Computed values

- triply charged cation [Mn(NH₃)₆]³⁺ in water, octahedral, quintet: B3LYP-D4/C-PCM with no outer waters highest harmonic wavenumber 3558 cm-1
- Ge-Si bond breaking by HF₂⁻(aq) in SiGe modeled as a Ge(SiH₃)(OH)₂-SiH₃ cluster, 3 further explicit waters, etchant at 1 mol/L, associative path: PBE0-D3(BJ)/SMD//B3LYP-D4 (remark: this method missed its lab check; the change with temperature is unreliable; ωB97M-V's barriers for Ge and SiGe are far above those from measured etch rates) log10 of the Eyring rate per bond in s⁻¹ (80 °C, 1 mol/L of etchant) -8.1
- gaseous SiF(OMe), name: fluoro(methoxo)silicon: binary-encounter-Bethe (BEB) theory on Hartree-Fock orbitals with an ωB97M-V threshold (remark: not checked against measurements) total electron-impact ionization cross section at 12 eV 0.283 Å², total electron-impact ionization cross section at 15 eV 0.900 Å², total electron-impact ionization cross section at 20 eV 2.21 Å², total electron-impact ionization cross section at 30 eV 4.66 Å², total electron-impact ionization cross section at 50 eV 6.91 Å², total electron-impact ionization cross section at 70 eV 7.59 Å²
- bare Ru(0001), H2O adsorbed on a full inhibitor layer of (dimethylamino)trimethylsilane (bound by SiMe3(NMe2) → SiC5H14N* + ½ H2; 1.9 per nm²), 1.57 nm² cell: transition-state theory on rev-vdW-DF2//r²SCAN+rVV10 (remark: r2SCAN+rVV10 missed its lab check on layers' densities and losses) log10 of the rate constant of molecular desorption in s⁻¹ (150 °C) 12.4
- tetragonal (P42/nmc) Hf₀.₅Zr₀.₅O₂:Sc with Sc at a cation-site fraction of 6.25% and compensating V_O at an O-site fraction of 1.56%, clamped to the polar phase's (111) plane at -2% biaxial strain, in its own lowest orientation, one quasi-random Hf15Zr15Sc2O63 cell: r²SCAN+rVV10 (remark: the tetragonal cell is distorted, and is tetragonal only on average) mean Bader charge of Sc 2.12 e, mean Bader charge of Hf 2.73 e, mean Bader charge of Zr 2.69 e, mean Bader charge of O -1.36 e
- TS1 (aqueous Si–O cleavage by HF₂⁻, Si(OH)₃-OSiF₃ cluster model of SiO₂), 3 further explicit waters, etchant at 1 mol/L, associative path; at this point: Si-F forms: B3LYP-D4/C-PCM Si-O distance (bond to the leaving group) 1.690 Å, magnitude of the imaginary frequency 142 cm-1, Si-F distance (forming bond) 2.321 Å, angle between the forming bond and the bond to the leaving group 175 degrees
- rutile germania (P4₂/mnm), Si substitutional on Ge, neutral, averaged over directions: PBEsol (partly with r²SCAN force constants) + T-matrix and Boltzmann transport (remark: the same calculation in r2SCAN missed its lab check) lattice thermal conductivity at 300 K (1e17 defects/cm³) 44.9 W/(m K), lattice thermal conductivity at 300 K (1e18 defects/cm³) 44.9 W/(m K), lattice thermal conductivity at 300 K (1e19 defects/cm³) 44.5 W/(m K), lattice thermal conductivity at 300 K (1e20 defects/cm³) 41.5 W/(m K), lattice thermal conductivity at 300 K (1e21 defects/cm³) 29.2 W/(m K)
- clean (111) surface of platinum, butanal adsorbed, 1.07 nm² cell: rev-vdW-DF2//r²SCAN+rVV10 (remark: this method missed its lab check on desorption; its electronic state is in doubt) molecular adsorption energy (negative if bound) -0.64 eV